First-principles data

With mTASK, we obtain for Hg₃CdS₄ in Pm3̄m (remark: doubtful) an optical extinction coefficient at a wavelength of 589 nm of 0.218. Calculations on GaAl₂Hf in F222 with BEEF-vdW (remark: doubtful) yield an optical extinction coefficient at a wavelength of 589 nm of 2.638. With r2SCAN+D3(BJ), we obtain for Si2Sb2Te3S3 in P1 (remark: doubtful) an optical extinction coefficient at a wavelength of 589 nm of 1.404. With r2SCANh, we obtain for GaAl₃InSb₅ in Cm (remark: doubtful) an optical extinction coefficient at a wavelength of 589 nm of 0.242. With rev-vdW-DF2, we obtain for GeS2 in P42/nmc (remark: doubtful) an optical extinction coefficient at a wavelength of 589 nm of 0.195 and an optical extinction coefficient at a wavelength of 193 nm of 1.884. With DFT-PBEsol, we obtain for Zn₅MgHg₂Cd₂Se₁₀ in Pm (remark: doubtful) an optical extinction coefficient at a wavelength of 589 nm of 0.402. Calculations on ZnMg₅Hg₂Cd₂Se₁₀ in Pm with DFT-PBEsol (remark: doubtful) yield an optical extinction coefficient at a wavelength of 589 nm of 0.280. With v2-sregTM, we obtain for InAuAg₂ in Fm3̄m an optical extinction coefficient at a wavelength of 589 nm of 3.760 and an optical extinction coefficient at a wavelength of 193 nm of 1.287. With DFT-r2SCAN, we obtain for Zn3PbSe4 in Pm-3m (remark: doubtful: two programs disagree under PBEsol) an optical extinction coefficient at a wavelength of 589 nm of 2.112. Calculations on Ag in Im-3m with DFT-r2SCAN (remark: doubtful: two programs disagree under PBEsol) yield an optical extinction coefficient at a wavelength of 589 nm of 3.050, an optical constant n at 193 nm of 1.087 and an optical extinction coefficient at a wavelength of 193 nm of 1.078. Measurements on Ag (Fm-3m) find a refractive index of 0.06 (at 600 nm). With DFT-r2SCAN, we obtain for Nb₄TaHfB₈ in C2/m (remark: doubtful: two programs disagree under PBEsol) an optical extinction coefficient at a wavelength of 589 nm of 3.097. Calculations on Sr₂TeSeV₄O₁₆ in C2/m with DFT-PBEsol (remark: doubtful: two programs disagree under PBEsol) yield an optical extinction coefficient at a wavelength of 589 nm of 0.204 and an optical extinction coefficient at a wavelength of 193 nm of 1.598. With DFT-HSE06, we obtain for RhCoAs₂P₂ in Pc (remark: doubtful: two programs disagree under PBEsol) an optical extinction coefficient at a wavelength of 589 nm of 1.063. Calculations on substitutional Cu on the Mg site (CuMg) in PtMgO₃ in R3c (1 in 8) with DFT-PBEsol (remark: doubtful) yield an optical extinction coefficient at a wavelength of 589 nm of 1.304.